Simulation summary

orthorhombic C1 N4 Ta5 (space group Amm2, No. 38); r2SCAN; largest atomic moment 0.03 μB; magnetisation 0.03 T; size of the spin polarisation at Fermi level 9 %
orthorhombic Ba1 O4 Sr1 Ti1 (space group Pnma, No. 62); r2SCAN; density 5.54 g/cm³; energy above competing phases 18 meV/atom; cohesive energy 6.14 eV/atom
monoclinic Na1 S10 V8 (space group Pm, No. 6); r2SCAN; volume 17.4 Å³/atom
(211)-oriented orthorhombic Br9 Ca1 Cs3 Sn2 surface (space group Ima2, No. 46); r²SCAN+rVV10; surface energy 0.25 J/m2
monoclinic O6 Re1 Ta1 (space group Pc, No. 7); r2SCAN; net magnetic moment 0.00 μB/atom
tetragonal Ca1 Te3 Tl4 (space group I4/mcm, No. 140), start: r²SCAN; G0W0@r²SCAN; least direct gap by G0W0 from r2SCAN 1.25 eV; excess of the least direct gap over the band gap by G0W0 from r2SCAN 0.51 eV
tetragonal La3 Tl2 (space group P4₂/mnm, No. 136); r2SCAN; volume 33.6 Å³/atom
N2O (space group Pnma); an optimally tuned hybrid (PBE-based); calculated excess of the least direct gap over the band gap, by the optimally tuned hybrid 0.03 eV; tuned share of exact exchange at short range 51.0 %; spread of the Wannier function that it's tuned on 1.92 Å²
monoclinic Al3 H1 S4 (space group C2, No. 5), beryllium at the aluminum position; the study of a defect (r²SCAN, against HSE06's band edges); dopant's formation energy in mid-gap 1.66 eV
orthorhombic S1 Se1 Sn2 (space group Pmc2₁, No. 26); HSE06; calculated band gap 0.89 eV
orthorhombic Ag1 Bi1 Cd1 Nd5 (space group Fmmm, No. 69); PBEsol (remark: 4f moments left out); net magnetic moment 0.00 μB/atom
Ir2Au4Be2Al (space group I4/mmm); r2SCAN; density 15.97 g/cm³; energy above competing phases 0 meV/atom; cohesive energy 4.79 eV/atom; states at Fermi level 0.19 per eV per atom
cubic O7 Sb2 Sr2 (space group Fd3̄m, No. 227); r²SCAN+rVV10; density 5.98 g/cm³; energy above competing phases 80 meV/atom; cohesive energy 5.00 eV/atom
orthorhombic Ge1 N1 Zr3 (space group Cmcm, No. 63); r2SCAN; bulk modulus 166 GPa
InTiNbO5 (space group Pnma), no spin; r2SCAN; volume 14.3 Å³/atom
tetragonal Ge2 Ru4 Y1 (space group P4₂/mnm, No. 136); r2SCAN; calculated band gap 0.00 eV
monoclinic Ac1 Nb1 O4 (space group Cc, No. 9); HSE06; calculated least direct gap 4.68 eV; calculated band gap with spin-orbit coupling 4.51 eV; density 7.50 g/cm³; energy above competing phases 23 meV/atom
monoclinic S4 Se3 Ta17 (space group C2/m, No. 12); r2SCAN; density 13.11 g/cm³; energy above competing phases 64 meV/atom; cohesive energy 6.95 eV/atom; states at Fermi level 0.52 per eV per atom
Ni2GaGe3 (space group Pn-3m); r2SCAN; density 7.45 g/cm³; energy above competing phases 41 meV/atom; cohesive energy 4.16 eV/atom; states at Fermi level 0.38 per eV per atom
tetragonal Au1 O27 Zn26 (space group I4/mmm, No. 139); r²SCANh; calculated band gap 1.32 eV
ZrSiO4 (space group I41/amd), interstitial Ag; r²SCAN, against HSE06's band edges; defect's donor level, below the conduction-band bottom 1.23 eV; defect's acceptor level, above the valence-band top 5.21 eV; defect's deepest level, from the nearer band edge 1.46 eV
Sc4Ir3Hg2 (space group I4/mmm), (110) surface; r2SCAN (remark: on (110), nearest to Sc); barrier to splitting adsorbed H2 in r2SCAN 0.10 eV; transition-state energy for splitting H2 in r2SCAN -0.07 eV
(001)-oriented orthorhombic Ge2 Te1 Th1 Y2 surface (space group Pmmn, No. 59); r2SCAN; surface energy 0.26 J/m2
monoclinic B2 Ta1 W1 (space group C2/m, No. 12); r2SCAN; formation energy -0.63 eV/atom
tetragonal Al1 Ge1 Ni5 (space group P4/mmm, No. 123); r2SCAN; calculated band gap 0.00 eV
SrNb3Cl3F6 (space group C2/m); r2SCAN; density 3.94 g/cm³; energy above competing phases 34 meV/atom; cohesive energy 5.09 eV/atom
tetragonal Pb15 Pt1 S32 (space group I4, No. 79); HSE06; net magnetic moment 0.00 μB/atom
rhombohedral Ca2 Mg1 O6 W1 (space group R3, No. 146); HSE06; calculated least direct gap 4.97 eV; density 5.45 g/cm³; energy above competing phases 21 meV/atom
tetragonal Cu9 Na1 (space group P4/nmm, No. 129); r²SCAN+rVV10; shear modulus 25 GPa; Young's modulus 65 GPa
Pt3In2P2 (space group R-3m); r²SCAN+rVV10; volume 18.1 Å³/atom
CaMo2O7 (space group P21); r2SCAN; depth of the self-trapped hole's level 1.76 eV; hole self-trapping energy 0.80 eV; depth of the level of a hole self-trapped on O 1.76 eV
tetragonal Ba3 O5 Ti1 (space group P4/mmm, No. 123); r2SCAN; volume 16.6 Å³/atom